First-principles data

Task: estimate the rMS-RPBEl result for ScSb3S3Te3 in Pm (remark: doubtful: it includes the strain energy of another functional's geometry).
Answer: ΔE<sub>f</sub> -0.47 eV/atom